Computed values

| Compound | System | Functional | Remark | Result |
|---|---|---|---|---|
| the reaction RuCp2* → Ru(Cp)* + (Cp)* on Ru(0001) precovered with 7.5 H per nm² | 1.59 nm² cell | harmonic transition-state theory on rev-vdW-DF2 | this method missed its lab check on clean surfaces' barriers; DFT didn't follow the whole path; may be too fast, as any rise to the separated fragments isn't counted | log10 of the forward rate constant in s⁻¹ at 200 °C -1.5; log10 of the forward rate constant in s⁻¹ at 300 °C 1.0; log10 of the forward rate constant in s⁻¹ at 400 °C 2.7; log10 of the reactive sticking coefficient at 300 °C, neglecting site blocking by the layer -6.1 |
| reaction Mo(EtCp)2* → Mo(cyclo[C(CH2CH2)CHCHCHCH])(EtCp)* + H* on Mo(110) | - | harmonic transition-state theory on r2SCAN+rVV10//rev-vdW-DF2 | the same calculation in rev-vdW-DF2 missed its lab check on barriers | log10 of the forward rate constant in s⁻¹ at 200 °C 5.6; log10 of the forward rate constant in s⁻¹ at 300 °C 6.8; log10 of the forward rate constant in s⁻¹ at 400 °C 7.7; lg(k_rev/s⁻¹) at 300 °C, site-normalised, unit coverages 1.4 |
| CCHCH2CCCH2CHC(a) → CCHCH2CCCHCHC(a) + H(a) on the Ir(211) facet | - | harmonic transition-state theory on rev-vdW-DF2 | this method missed its lab check on barriers | log10 of the forward rate constant in s⁻¹ at 200 °C 8.5; log10 of the forward rate constant in s⁻¹ at 300 °C 9.4; log10 of the forward rate constant in s⁻¹ at 400 °C 10.0; lg(k_rev/s⁻¹) at 300 °C, site-normalised, unit coverages 1.9 |
| cyclo[CCCH2CHCHCCH2CH]* + * → cyclo[CCCH2CHCHCCHCH]* + H* over Rh(111) | - | harmonic transition-state theory on r2SCAN+rVV10//rev-vdW-DF2 | the same calculation in rev-vdW-DF2 missed its lab check on barriers; the slab's lower magnetic state isn't used | log10 of the forward rate constant in s⁻¹ at 200 °C 9.4; log10 of the forward rate constant in s⁻¹ at 300 °C 10.1; log10 of the forward rate constant in s⁻¹ at 400 °C 10.6; lg(k_rev/s⁻¹) at 300 °C, site-normalised, unit coverages 5.5 |